Computed values

According to a mean-field microkinetic model on optB88-vdW//rev-vdW-DF2 (worse than guessing on published processes), thermal ALD of W on W(110) from WF6, then (CH3)3CNH2 (doses: 10 Pa for 2 s then 100 Pa for 10 s, with 5 s purges) (remark: this model missed its lab check; no growth of W; that may be false, as this functional puts deposition too far uphill) has a net W growth per cycle (100 °C) of 0.00 atoms/nm².